We ran DD-PBE0 on HSE06 geometries on C on Si's site next to interstitial O in α-quartz SiO2 (P3221) (charge +1, spin 1/2, about C1 symmetry, nucleus: O with 1 O at 1.33 Å, part of the defect and with the most spin) and found that its isotropic ¹⁷O hyperfine coupling a is -62.3 MHz, its axial ¹⁷O hyperfine coupling b (A∥ = a + 2b) is -129 MHz, its quadrupole coupling eQVzz/h of ¹⁷O is 20.8 MHz and its net spin on the atom (in its Voronoi cell) is 0.762 electrons.
We ran DFT-HSE06 on a vacancy of Zn in InGaZnO4 (P2/m) (Ga and Zn ordered in rows, charge -1, spin 1/2, about Cs symmetry, nucleus: O with 2 Ga at 1.84 Å and 1 Zn at 2.16 Å, 3.06 Å from the atom with the most spin) (remark: this charge is never the stable one) and found that its isotropic ¹⁷O hyperfine coupling a is -5.39 MHz, its axial ¹⁷O hyperfine coupling b (A∥ = a + 2b) is -5.21 MHz, its quadrupole coupling eQVzz/h of ¹⁷O is -4.82 MHz, its field-gradient asymmetry η is 0.59, its net spin on the atom (in its Voronoi cell) is 0.028 electrons and its net s spin on the atom (in its PAW sphere) is 0.001 electrons.
When the Vac_Hf-Vac_O complex in monoclinic HfO₂ (charge -3, spin 1/2, on the O site with 3 Hf at a mean 2.08 Å, about C1 symmetry, nucleus: O with 4 Hf at 2.15 to 2.23 Å, 2.23 Å from the atom with the most spin) is calculated with r²SCAN on HSE06 geometries (remark: in a test radical the isotropic part was over 25% off the all-electron value), the isotropic ¹⁷O hyperfine coupling a is -10.1 MHz and the axial ¹⁷O hyperfine coupling b (A∥ = a + 2b) is -1.67 MHz.
When N on O's site in θ-Al2O3 (C2/m) (charge +2, spin 1/2, on the O site with 3 Al at a mean 1.83 Å, about C1 symmetry, nucleus: O with 1 N at 1.38 Å and 2 Al at 1.85 to 2.24 Å, 1.38 Å from the atom with the most spin) is calculated with DFT-HSE06, the isotropic ¹⁷O hyperfine coupling a is -22.9 MHz, the axial ¹⁷O hyperfine coupling b (A∥ = a + 2b) is -36.2 MHz, the quadrupole coupling eQVzz/h of ¹⁷O is -11.7 MHz, the field-gradient asymmetry η is 0.19, the net spin on the atom (in its Voronoi cell) is 0.194 electrons and the net s spin on the atom (in its PAW sphere) is 0.004 electrons.
We ran DFT-HSE06 on the N_O-N_O complex in cubic In₂O₃ (charge +1, spin 1/2, about C2 symmetry, nucleus: O with 4 In at 2.12 to 2.27 Å, 3.28 Å from the atom with the most spin, mean of 2 alike) and found that its isotropic ¹⁷O hyperfine coupling a is -9.79 MHz, its axial ¹⁷O hyperfine coupling b (A∥ = a + 2b) is -2.71 MHz, its quadrupole coupling eQVzz/h of ¹⁷O is -1.59 MHz, its field-gradient asymmetry η is 0.26, its net spin on the atom (in its Voronoi cell) is 0.015 electrons and its net s spin on the atom (in its PAW sphere) is 0.001 electrons.
We ran r²SCAN on HSE06 geometries on the Vac_O-Vac_O complex in cubic Y₂O₃ (charge +1, spin 1/2, about C2 symmetry, nucleus: O with 4 Y at 2.18 to 2.35 Å, 5.45 Å from the atom with the most spin, mean of 2 alike) (remark: in a test radical the isotropic part was over 25% off the all-electron value) and found that its isotropic ¹⁷O hyperfine coupling a is -6.88 MHz and its axial ¹⁷O hyperfine coupling b (A∥ = a + 2b) is -1.07 MHz.
We ran DD-PBE0 on HSE06 geometries on a Cu_Zr center in monoclinic ZrO₂ (P2₁/c, #14) (charge -2, spin 1/2, about C1 symmetry, nucleus: O with 4 Zr at 2.14 to 2.26 Å, 4.41 Å from the atom with the most spin) and found that its isotropic ¹⁷O hyperfine coupling a is -1.97 MHz, its axial ¹⁷O hyperfine coupling b (A∥ = a + 2b) is -0.88 MHz, its quadrupole coupling eQVzz/h of ¹⁷O is -0.81 MHz and its net spin on the atom (in its Voronoi cell) is 0.005 electrons.
When a Cu_Ti center in anatase TiO₂ (charge +1, spin 2, about Cs symmetry, nucleus: O with 2 Ti at 1.89 to 1.96 Å and 1 Cu at 1.95 Å, 1.95 Å from the atom with the most spin, mean of 2 alike) is calculated with DFT-HSE06 (remark: a lower, rearranged state exists), the isotropic ¹⁷O hyperfine coupling a is -19.5 MHz, the axial ¹⁷O hyperfine coupling b (A∥ = a + 2b) is -5.73 MHz, the quadrupole coupling eQVzz/h of ¹⁷O is -3.96 MHz, the field-gradient asymmetry η is 0.21, the net spin on the atom (in its Voronoi cell) is 0.153 electrons and the net s spin on the atom (in its PAW sphere) is 0.010 electrons.